Calculated properties

Compound	Symmetry	Theory	Bulk modulus [GPa]
Pd12ULi6	R-3, no. 148	r²SCAN	105
HfY4N5	I4/m, no. 87	r²SCAN	188
zircon-type CrErO4	-	r2SCAN+U	148
Ge7Si25	P1, no. 1	r²SCAN	92
VCr2Li3O6	C2/m, no. 12	r2SCAN+U	136
In2Y2Se5	P-3m1, no. 164	r2SCAN+rVV10	37
ZrY5N4	C2/m, no. 12	r²SCAN	117
ordered TiSn0.5Si1.5	Pmmn, no. 59	r²SCAN	111